Simulation summary

Q: What does optB88-vdW give for the (10-10) Nb2Ta6Ti surface (P-3m1) (8.0 Å film)?
A: The density of states N(E) averaged over approximately E_F ± 0.2 eV is 1.439 states/eV per atom.

Q: What does DFT-HSE06 give for CuNbTe2 (P2_1/m)?
A: The density of states N(E) averaged over approximately E_F ± 0.2 eV is 0.247 states/eV per atom.

Q: What does r²SCAN+D3(BJ) give for tetragonal CsO2 (I4/mmm)?
A: The density of states N(E) averaged over approximately E_F ± 0.2 eV is 2.310 states/eV per atom and the Fermi-surface average of v_F is 0.928 10⁵ m/s.

Task: estimate the optB88-vdW result for the (110) PdNbZr2 surface (P4/mmm) (9.5 Å film).
Answer: density of states N(E) averaged over approximately E_F ± 0.2 eV 1.290 states/eV per atom

Task: estimate the DFT-PBEsol result for the (101) CaSr4Ba surface (P4/mmm) (13.3 Å film).
Answer: density of states N(E) averaged over approximately E_F ± 0.2 eV 1.385 states/eV per atom

Task: estimate the DFT-HSE06 result for TaZr2Ge2 (P4/mbm).
Answer: density of states N(E) averaged over approximately E_F ± 0.2 eV 0.310 states/eV per atom

Q: What does HSE03 give for a sheet of Co2AsTe2 (P63/mmc) (3 layers)?
A: The density of states N(E) averaged over approximately E_F ± 0.2 eV is 0.202 states/eV per atom.

Task: estimate the DFT-PBEsol result for ordered Hf1.5Zr0.5CSn (P3m1).
Answer: density of states N(E) averaged over approximately E_F ± 0.2 eV 0.381 states/eV per atom, Voigt–Reuss–Hill shear modulus 94.86 GPa, isotropic Young's modulus in the Voigt–Reuss–Hill (VRH) scheme 234.1 GPa, elastic stiffness coefficient c11 261.4 GPa, elastic stiffness coefficient c12 63.65 GPa and elastic stiffness coefficient c13 101.6 GPa

Q: What does DFT-PBEsol give for the (100) In7Pd2Ca surface (I4/mmm) (6.9 Å film)?
A: The density of states N(E) averaged over approximately E_F ± 0.2 eV is 0.619 states/eV per atom.

Q: What does DFT-r2SCAN give for the (100) Ni3Ta2 surface (P4/nmm) (6.3 Å film)?
A: The density of states N(E) averaged over approximately E_F ± 0.2 eV is 0.974 states/eV per atom.

Q: What does WC give for the (001) surface of CaAlF6 (Fm-3m) (4.0 Å film)?
A: The density of states N(E) averaged over approximately E_F ± 0.2 eV is 1.602 states/eV per atom.

Task: estimate the BLYP result for the (100) Al2CuPd6 surface (Fmmm) (4.0 Å film) (remark: doubtful).
Answer: density of states N(E) averaged over approximately E_F ± 0.2 eV 0.506 states/eV per atom

Task: estimate the TASK result for AgSr8 (I4/mmm).
Answer: density of states N(E) averaged over approximately E_F ± 0.2 eV 1.006 states/eV per atom

Task: estimate the DFT (LDA) result for the (001) surface of TiTa2Ge3Si3 (C2) (13.3 Å film).
Answer: density of states N(E) averaged over approximately E_F ± 0.2 eV 0.614 states/eV per atom

Q: What does BLYP give for Sn3CdSe4 (P4/mmm)?
A: The density of states N(E) averaged over approximately E_F ± 0.2 eV is 0.083 states/eV per atom.

Task: estimate the DFT-PBEsol result for the (100) Ga2Mg4Sr surface (Cmmm) (9.0 Å film) (remark: doubtful).
Answer: density of states N(E) averaged over approximately E_F ± 0.2 eV 0.518 states/eV per atom

Q: What does DFT-PBEsol give for the (110) surface of Ca3Pd2Au (P4/mmm) (9.9 Å film) (remark: doubtful)?
A: The density of states N(E) averaged over approximately E_F ± 0.2 eV is 0.323 states/eV per atom.

Task: estimate the DFT-PBEsol result for the (010) Au2CoLa5 surface (Pbam) (6.2 Å film).
Answer: density of states N(E) averaged over approximately E_F ± 0.2 eV 1.387 states/eV per atom

Q: What does DFT-HSE06 give for the (010) Ti3Zr2Ge4 surface (P2_1/c) (13.8 Å film)?
A: The density of states N(E) averaged over approximately E_F ± 0.2 eV is 0.492 states/eV per atom.

Q: What does DFT (LDA) give for a 2D slab of SiTe (R-3m) (2 layers)?
A: The density of states N(E) averaged over approximately E_F ± 0.2 eV is 0.134 states/eV per atom.

Q: What does DFT-PBEsol give for the (10-10) surface of Y2HfN3 (P-3m1) (8.6 Å film)?
A: The density of states N(E) averaged over approximately E_F ± 0.2 eV is 0.330 states/eV per atom.

Task: estimate the DFT-r2SCAN result for the (11-20) Al4NiPtRu2 surface (R-3m) (8.4 Å film) (remark: doubtful).
Answer: density of states N(E) averaged over approximately E_F ± 0.2 eV 0.438 states/eV per atom

Q: What does DFT-HSE06 give for WNbTa2C3 (R3m)?
A: The density of states N(E) averaged over approximately E_F ± 0.2 eV is 0.298 states/eV per atom.

Q: What does OFR2 give for PtTeSe4 (C2/m)?
A: The density of states N(E) averaged over approximately E_F ± 0.2 eV is 0.378 states/eV per atom.

Task: estimate the r²SCAN+rVV10 result for the (10-10) Al3Ni2IrY3 surface (P-62m) (6.0 Å film).
Answer: density of states N(E) averaged over approximately E_F ± 0.2 eV 0.710 states/eV per atom

Q: What does DFT-r2SCAN give for Sn2Pd2La (C2/m)?
A: The density of states N(E) averaged over approximately E_F ± 0.2 eV is 0.501 states/eV per atom.

Task: estimate the r²SCAN+SOC result for the (010) Zr5CaN6 surface (C2/m) (14.6 Å film).
Answer: density of states N(E) averaged over approximately E_F ± 0.2 eV 0.315 states/eV per atom

Task: estimate the rev-vdW-DF2 result for the (111) Rh3Pu surface (Pm-3m) (4.5 Å film).
Answer: density of states N(E) averaged over approximately E_F ± 0.2 eV 4.260 states/eV per atom

Q: What does DFT-r2SCAN give for the (001) Nb4O5 surface (P4_2/nmc) (4.8 Å film)?
A: The density of states N(E) averaged over approximately E_F ± 0.2 eV is 0.516 states/eV per atom.

Q: What does DFT-PBEsol give for the (11-20) ZnRh2Sr surface (R-3m) (10.9 Å film)?
A: The density of states N(E) averaged over approximately E_F ± 0.2 eV is 0.939 states/eV per atom.

Task: estimate the r²SCAN+SOC result for the (100) Pt4BaSi4 surface (I4/m) (8.4 Å film).
Answer: density of states N(E) averaged over approximately E_F ± 0.2 eV 0.328 states/eV per atom

Task: estimate the DFT (LDA) result for the (101) Ru2Ti3 surface (P4/mmm) (6.0 Å film).
Answer: density of states N(E) averaged over approximately E_F ± 0.2 eV 0.987 states/eV per atom